Computed values

HfRbCsF4Br2 (space group Cm), m/n superlattice, m = 1, n = 1 | M06-SX | computed electronic band gap 6.40 eV
Ir2Rh4Al3Ga3 (space group Pmmm), 2 + 2 superlattice | PBEsol | V/N 13.4 Å³ per atom
TlAuSc2 (space group P4/mmm) | SevenNet-l3i5 (machine-learned potential) | V/N 22.0 Å³ per atom
NiTiGe (space group Pnma) | r²SCAN+rVV10 | V/N 13.6 Å³ per atom
A15 Mo3Sn (space group Pm-3n) | PBEsol+SOC | electronic DOS in a window of about ±0.4 eV centered on the Fermi energy 0.592 states/eV per atom
Pb2MgCaSr2 (space group Pmc21), m/n superlattice, m = 1, n = 1 | SevenNet-0 (machine-learned potential) | compression modulus 31 GPa
VNbSe4 (space group R3m), m/n superlattice, m = 1, n = 1 | r²SCAN+D3(BJ) | theoretical density 6.050 g cm⁻³ | nearest-neighbor distance averaged over all atoms 2.548 Å | lattice parameter along the a axis 3.419 Å | lattice parameter c 37.38 Å | average distance between V and its 6 nearest neighbours 2.511 Å | average distance between Nb and its 6 nearest neighbours 2.587 Å
Sc2Se3, sheet, two layers, parallel, Se over Se | mTASK | computed electronic band gap 2.55 eV